1. InGaZnO4 (amorphous, quench rate = 3 K/ps), Zn atom (bonded to 5 O; 3.16 Å from the defect) at an O vacancy holding one H (charge +1; as H on metal; the missing O was bonded to 1 In, 1 Ga and 1 Zn; nearest metals In at 1.7 Å, Ga at 2.1 Å, Zn at 2.2 Å, Zn at 2.8 Å and Ga at 3.0 Å): r2SCAN meta-GGA (remark: not checked against measurements; a learned potential made the glass; without the cell's charged background, about 0.2 eV higher per unit of positive charge; with the core hole its sign may differ) Zn 1s BE shift (initial state only) vs. mean Zn BE of the defect-free film 0.05 eV, Zn 1s binding energy shift without final-state effects, relative to the same atom in the absence of the defect 0.15 eV
2. amorphous oxide of In and Zn in the atomic ratio 1:2, Zn atom (neighbours O at 1.94, 1.95 and 1.96 Å; H at 1.78 Å; nearest metal Zn at 3.12 Å; 1.78 Å from the defect) at an O vacancy holding two H (charge 0; as two H on metals; the missing O was bonded to 4 In; nearest metals In at 2.3 Å, In at 2.6 Å, In at 2.6 Å, In at 2.8 Å and Zn at 3.0 Å): r2SCAN meta-GGA (remark: not checked against measurements; a learned potential made the glass; with the core hole its sign may differ) Zn 1s BE shift (initial state only) vs. mean Zn BE of the defect-free film 0.41 eV, Zn 1s binding energy shift without final-state effects, relative to the same atom in the absence of the defect -0.34 eV
3. amorphous In-Zn oxide (In:Zn = 1:3), Zn atom (bonded to 4 O; 3.96 Å from the defect) at interstitial H (charge -1; as a hydroxyl; nearest metals Zn at 2.2 Å, Zn at 2.3 Å, In at 2.5 Å, In at 2.6 Å and In at 2.6 Å): r2SCAN meta-GGA (remark: not checked against measurements; a learned potential made the glass; it may ionize in a larger cell; metals trap two of the electrons, and in HSE06 such forms are almost never as stable as charge +1; includes a lasting rearrangement of the glass; without the cell's charged background, about 0.2 eV higher per unit of positive charge; with the core hole its sign may differ) Zn 1s BE shift (initial state only) vs. mean Zn BE of the defect-free film 0.03 eV, Zn 1s binding energy shift without final-state effects, relative to the same atom in the absence of the defect -0.06 eV
4. amorphous In-Ga-Zn oxide (In:Ga:Zn = 1:3:6), Zn atom (bonded to 4 O and 1 H; to 4 O without the defect; 2.22 Å from the defect) at an O vacancy holding one H (charge -1; as H on metal; the missing O was bonded to 2 Ga and 2 Zn; nearest metals Ga at 1.3 Å, Zn at 1.8 Å, Zn at 2.0 Å, Zn at 3.1 Å and Ga at 3.6 Å): r2SCAN meta-GGA (remark: not checked against measurements; a learned potential made the glass; metals trap two of the electrons, and in HSE06 such forms are almost never as stable as charge +1; includes a lasting rearrangement of the glass; without the cell's charged background, about 0.2 eV higher per unit of positive charge; with the core hole its sign may differ) Zn 1s BE shift (initial state only) vs. mean Zn BE of the defect-free film -0.05 eV, Zn 1s binding energy shift without final-state effects, relative to the same atom in the absence of the defect -0.02 eV
5. amorphous InGaZnO_x (In/Ga/Zn molar ratio 4/2/3), Zn atom (bonded to 4 O; to 5 O without the defect; 2.93 Å from the defect) at an O vacancy holding one H (charge -1; as H on metal; the missing O was bonded to 1 In, 1 Ga and 2 Zn; nearest metals Ga at 1.7 Å, Zn at 2.1 Å, In at 2.5 Å, Zn at 2.9 Å and Zn at 3.5 Å): r2SCAN meta-GGA (remark: not checked against measurements; a learned potential made the glass; it may ionize in a larger cell; metals trap two of the electrons, and in HSE06 such forms are almost never as stable as charge +1; without the cell's charged background, about 0.2 eV higher per unit of positive charge; with the core hole its sign may differ) Zn 1s BE shift (initial state only) vs. mean Zn BE of the defect-free film 0.07 eV, Zn 1s binding energy shift without final-state effects, relative to the same atom in the absence of the defect 0.21 eV
6. amorphous oxide of Ga and Zn in the atomic ratio 1:2, Zn atom (bonded to 4 O; 3.97 Å from the defect) (the higher in shift of 2 such) at an O vacancy holding one H (charge -1; as H on metal; the missing O was bonded to 2 Ga and 1 Zn; nearest metals Ga at 1.6 Å, Ga at 1.7 Å, Zn at 2.1 Å, Zn at 2.6 Å and Zn at 3.5 Å): r2SCAN meta-GGA (remark: not checked against measurements; a learned potential made the glass; metals trap two of the electrons, and in HSE06 such forms are almost never as stable as charge +1; without the cell's charged background, about 0.2 eV higher per unit of positive charge; with the core hole its sign may differ) Zn 1s BE shift (initial state only) vs. mean Zn BE of the defect-free film -0.11 eV, Zn 1s binding energy shift without final-state effects, relative to the same atom in the absence of the defect 0.03 eV
7. amorphous oxide of In and Zn in the atomic ratio 1:1, Zn atom (bonded to 4 O; 3.38 Å from the defect) at interstitial H (charge -1; as a hydroxyl; nearest metals Zn at 2.3 Å, In at 2.5 Å, In at 2.6 Å, In at 2.8 Å and In at 2.8 Å): r2SCAN meta-GGA (remark: not checked against measurements; a learned potential made the glass; metals trap two of the electrons, and in HSE06 such forms are almost never as stable as charge +1; includes a lasting rearrangement of the glass; without the cell's charged background, about 0.2 eV higher per unit of positive charge; with the core hole its sign may differ) Zn 1s BE shift (initial state only) vs. mean Zn BE of the defect-free film 0.17 eV, Zn 1s binding energy shift without final-state effects, relative to the same atom in the absence of the defect 0.17 eV
8. amorphous In-Ga-Zn oxide (In:Ga:Zn = 1:1:2), Zn atom (bonded to 5 O; 3.48 Å from the defect) at an O vacancy (charge +2; the missing O was bonded to 2 In and 2 Zn; nearest metals Zn at 1.7 Å, In at 2.6 Å, Ga at 3.0 Å, Zn at 3.1 Å and Zn at 3.2 Å): r2SCAN meta-GGA (remark: not checked against measurements; a learned potential made the glass; includes a lasting rearrangement of the glass; without the cell's charged background, about 0.2 eV higher per unit of positive charge; with the core hole its sign may differ) Zn 1s BE shift (initial state only) vs. mean Zn BE of the defect-free film 0.62 eV, Zn 1s binding energy shift without final-state effects, relative to the same atom in the absence of the defect 0.28 eV
9. amorphous In-Ga-Zn oxide (In:Ga:Zn = 1:1:4), Zn atom (bonded to 4 O; 3.40 Å from the defect) at interstitial H (charge -1; as H on metal; nearest metals Zn at 1.7 Å, In at 2.0 Å, Zn at 2.4 Å, Zn at 3.1 Å and Ga at 3.3 Å): r2SCAN meta-GGA (remark: not checked against measurements; a learned potential made the glass; usually not the lowest form at this charge; without the cell's charged background, about 0.2 eV higher per unit of positive charge; with the core hole its sign may differ) Zn 1s BE shift (initial state only) vs. mean Zn BE of the defect-free film -0.07 eV, Zn 1s binding energy shift without final-state effects, relative to the same atom in the absence of the defect 0.12 eV
10. amorphous InGaZnO_x (In/Ga/Zn molar ratio 2/1/1), Zn atom (bonded to 4 O; 3.89 Å from the defect) at an O vacancy (charge +2; the missing O was bonded to 3 In and 1 Zn; nearest metals In at 2.1 Å, In at 2.4 Å, Zn at 2.5 Å, In at 2.8 Å and Zn at 3.1 Å): r2SCAN meta-GGA (remark: not checked against measurements; a learned potential made the glass; includes a lasting rearrangement of the glass; without the cell's charged background, about 0.2 eV higher per unit of positive charge; with the core hole its sign may differ) Zn 1s BE shift (initial state only) vs. mean Zn BE of the defect-free film -0.19 eV, Zn 1s binding energy shift without final-state effects, relative to the same atom in the absence of the defect 0.11 eV
11. amorphous InGaZnO_x (In/Ga/Zn molar ratio 5/1/6), Zn atom (bonded to 3 O; 2.76 Å from the defect) at an O vacancy holding two H (charge +2; as one H on metal and a hydroxyl; the missing O was bonded to 1 In and 3 Zn; nearest metals Zn at 1.8 Å, In at 2.0 Å, Zn at 2.4 Å, Zn at 2.4 Å and In at 3.6 Å): r2SCAN meta-GGA (remark: not checked against measurements; a learned potential made the glass; includes a lasting rearrangement of the glass; without the cell's charged background, about 0.2 eV higher per unit of positive charge; with the core hole its sign may differ) Zn 1s BE shift (initial state only) vs. mean Zn BE of the defect-free film 0.41 eV, Zn 1s binding energy shift without final-state effects, relative to the same atom in the absence of the defect -0.20 eV